Simulation summary

We ran DFT (LDA) on the (010) polar orthorhombic ZrO2 surface (thickness t = 10.2 Å) and found that its conduction band minimum below the vacuum level is 4.0 eV. In experiments on ZrO2 (phase not stated), the electron affinity is 2.5 eV.